Computed values

Crystal, System, Functional, Isotropic hyperfine parameter A_iso of ¹⁴N [MHz], Nitrogen-14 anisotropic hyperfine parameter (A∥ − a)/2 [MHz], ¹⁴N nuclear quadrupole coupling constant [MHz], Spin density integrated over the atom's Voronoi cell [electrons]
β-Si3N4, "H_i–Mg_Si center, charge 0, spin 1/2, about Cs symmetry, nucleus: N with 2 Si at 1.73 to 1.74 Å and 1 Mg at 1.94 Å, with the most spin", DD-PBE0 on HSE06 geometries, 22.5, 35.3, 4.91, 0.723